* Fe2 Ir5 Ru2 (C2/m): r2SCAN orbital-resolved DOS at EF for Fe 3d (eV⁻¹ per Fe atom) 0.57, orbital-resolved DOS at EF for Ru 4d (eV⁻¹ per Ru atom) 0.92, orbital-resolved DOS at EF for Ir 5d (eV⁻¹ per Ir atom) 0.66